| Crystal | Case | Theory | Remark | Result |
|---|---|---|---|---|
| α-AlF$_3$(01-12) at the hexacoordinated surface site | ligand transfer F* + SiHCl(CH3)2 → Cl* + SiHF(CH3)2, which hands Cl to a top Al atom (originally bonded to 6 F), 1.92 nm² supercell | ωB97M-V//r2SCAN+rVV10 | r2SCAN+rVV10 missed its lab check on barriers; a lower path may exist; a more strongly bound state lies off this path; the barrier may be largely the molecule's release from another site; the saddle may be that of another motion | max_(i<j) (E$_j$ − E$_i$) along the reaction path, including desorption 1.55 eV |
| diffusion of subsurface F toward the Si-terminated TaSi$_2$(10-12) surface | adsorbate density 9.8 F nm⁻² (10/cell), subsurface-to-surface path of the weakest-bound atom between its lowest-energy sites, initial depth up to 2.15 Å, remaining adsorbates on the surface | RPBE on rescaled rev-vdW-DF2 geometries | not checked against measurements; the layer reconstructs the surface, and other reconstructions may be lower; metastable, as a structure with a displaced host atom lies over 1 eV lower; the saddle leads to a state with another adatom moved | overall energy barrier without zero-point correction 0.13 eV |
| RuAl(110) at a terrace Cl density of 4.0 per nm² | etch step *RuCl3 + *Cl → RuCl4(g) (the Ru is an adatom, and takes Cl from the terrace), 1.00 nm² supercell | RPBE//r2SCAN+rVV10 | not checked against measurements; a structure isn't fully relaxed; its electronic state is in doubt; r2SCAN+rVV10's magnetism here may be an artefact; the open-shell product is less sure | max_(i<j) (E$_j$ − E$_i$) along the reaction path, including desorption 3.73 eV |
| hydroxyl-covered α-Al$_2$O$_3$(0001) surface bearing 15.3 bridging OH groups nm⁻² | reaction OH* + aniline → NHPh* + H2O (surface group's replacement), 1.37 nm² supercell | RPBE//r2SCAN+rVV10 | not checked against measurements; a higher saddle may lie on the way; a lower path may exist; the path ends above the lowest product, and the step's own rise may be far lower; the product isn't quite the equation's | ΔE‡_overall, largest rise from any state to a subsequent one, desorption step included 2.58 eV |
| SiO$_2$(101) surface (α-cristobalite) bearing 4.9 OH/nm² as single silanols | reaction O-H* + CrCp2 → O-Cr(C5H5)* + CpH (first ligand exchange), 1.63 nm² supercell | HSE06-D3(BJ)//r2SCAN+rVV10 | r2SCAN+rVV10 missed its lab check on barriers; a spin crossing wasn't calculated; the path ends above the lowest product, and the step's own rise may be far lower | ΔE‡_overall, largest rise from any state to a subsequent one, desorption step included 1.23 eV |
| amorphous HfOF2 | ligand transfer F* + SiHCl(CH3)2 → Cl* + SiHF(CH3)2, which hands Cl to a top Hf atom (originally bonded to 6 F), 1.39 nm² cell | rev-vdW-DF2//r2SCAN+rVV10 | r2SCAN+rVV10 missed its lab check on barriers; a higher saddle may lie on the way; a more strongly bound state lies off this path; one site of one small amorphous model; the barrier may be largely the molecule's release from another site | max_(i<j) (E$_j$ − E$_i$) along the reaction path, including desorption 0.90 eV |
| MgF2(110) | ligand transfer F* + SiHCl(CH3)2 → H* + SiFCl(CH3)2, which hands H to a top Mg atom (originally bonded to 5 F), 1.58 nm² cell | ωB97M-V//r2SCAN+rVV10 | r2SCAN+rVV10 missed its lab check on barriers; a lower path may exist; the barrier may be largely the molecule's release from another site; the ligand ends on another atom | max_(i<j) (E$_j$ − E$_i$) along the reaction path, including desorption 1.91 eV |
| uncovered monoclinic HfO$_2$ (-111) | etch step *Hf + *OH + HF(g) → *Hf-F + H2O(g) (HF turning OH into H2O; once the site has reacted with 1 HF), 1.31 nm² supercell | r2SCAN+rVV10 | not checked against measurements; a higher saddle may lie on the way; no saddle was found; the barrier from the intact adsorbed state is unknown | max_(i<j) (E$_j$ − E$_i$) along the reaction path, including desorption 0.85 eV |